Computed values

Q: What does optB88-vdW give for Zn substituting for Ag in AgInSe2 [R-3m] (1 in 7)?
A: The density of states within about 0.4 eV of the Fermi level is 0.289 states/eV per atom.

Q: What does GGA-PBEsol give for ScHf2Ga9 [P4/mmm]?
A: The density of states within about 0.4 eV of the Fermi level is 0.333 states/eV per atom.

Task: estimate the r²SCAN+D3(BJ)-ATM result for Sn-site Mg (Mg_Sn) (next to 4 Sn) in tetragonal SiSn [I4̄m2, tetragonal] (1 in 25).
Answer: density of states within about 0.4 eV of the Fermi level 0.128 states/eV per atom

Task: estimate the r²SCAN result for orthorhombic Zr₃Te₂Se [Cmcm, orthorhombic].
Answer: density of states within about 0.4 eV of the Fermi level 0.456 states/eV per atom, shear modulus (Hill average) 59.88 GPa, Young's modulus (Hill average) 150.0 GPa, energy of mixing from ZrTe and ZrSe in the P63/mmc structure 34.45 meV/atom, Poisson's ratio (Hill average) 0.253 and longitudinal speed of sound in a polycrystal 4.957 km/s

Task: estimate the HSE result for a neutral Ti-on-Nb antisite in HfTi2NbN4 [P4mm] (32-atom cell).
Answer: density of states within about 0.4 eV of the Fermi level 0.332 states/eV per atom

Task: estimate the vdW-DF2 result for orthorhombic BaNi₂Zn₃ [Cmcm, orthorhombic].
Answer: density of states within about 0.4 eV of the Fermi level 0.571 states/eV per atom

Q: What does r²SCAN+SOC give for monoclinic WTiSn₂S₈ [C2/m, monoclinic]?
A: The density of states within about 0.4 eV of the Fermi level is 0.387 states/eV per atom.

Q: What does GGA-PBEsol give for tetragonal V₅Sb₄ [I4/m, tetragonal]?
A: The density of states within about 0.4 eV of the Fermi level is 0.696 states/eV per atom.

Q: What does OFR2 give for Ta-site vanadium (15-fold site) in orthorhombic Ta₄Cr₃ [Cmmm, orthorhombic] (1 in 16)?
A: The density of states within about 0.4 eV of the Fermi level is 0.869 states/eV per atom.

Task: estimate the vdW-DF2 result for a neutral Te interstitial (Teᵢ) in rhombohedral Sn₃Te₄ [R3̄m, rhombohedral] (28-atom cell).
Answer: density of states within about 0.4 eV of the Fermi level 0.548 states/eV per atom

Task: estimate the HSE result for a neutral Ru vacancy (site 1 of 4) in Nb3Ru7Ir2 [P-4m2] (48-atom cell).
Answer: density of states within about 0.4 eV of the Fermi level 0.783 states/eV per atom

Q: What does GGA-PBEsol give for Mn substituting for V (site 3 of 3) in Ti4V3C3N4 [R3m] (16.7% Mn)?
A: The density of states within about 0.4 eV of the Fermi level is 0.479 states/eV per atom, the spin polarisation near the Fermi level is -4.12 %, the net spin moment of the cell is 2.209 μB and the largest spin moment on one atom is 1.946 μB.

Task: estimate the PBEsol+SOC result for Np-site Ti (Ti_Np) in tetragonal NpSi₃ [P4/mmm, tetragonal] (1 in 8) (remark: doubtful).
Answer: density of states within about 0.4 eV of the Fermi level 0.937 states/eV per atom, net spin moment of the cell 1.728 μB, largest spin moment on one atom 1.447 μB and largest orbital moment on one atom, in size 1.105 μB

Task: estimate the GGA-PBEsol result for neutral F at an interstitial site (Fᵢ) in trigonal InGa₅N₅Sb [P3m1, trigonal] (36-atom cell).
Answer: density of states within about 0.4 eV of the Fermi level 0.088 states/eV per atom

Q: What does r²SCAN give for C-site N (N_C) in rhombohedral Sn₂Si₇C [R3m, rhombohedral] (1 in 4)?
A: The density of states within about 0.4 eV of the Fermi level is 0.130 states/eV per atom.

Task: estimate the DFT-LDA result for Sb substituting for Cr in WCr4Al [F-43m] (1 in 16).
Answer: density of states within about 0.4 eV of the Fermi level 0.707 states/eV per atom